Computed values

Calculations on the reaction WF6 → WF5* + F* (dissociative adsorption) on clean Al(111) (1.10 nm² supercell) with r²SCAN+rVV10 (remark: the saddle covers only a later part of the step) yield a transition-state interatomic distance of the W–F bond broken in the reaction of 2.60 Å and a lower bound on the magnitude of the imaginary frequency at the transition state of 75 1/cm.